First-principles data

Q: What does r²SCAN give for orthorhombic LaYIr$_{2}$Ga$_{4}$ (space group Amm2)?
A: The average imaginary part of the interband relative permittivity (800–2500 nm) is 29.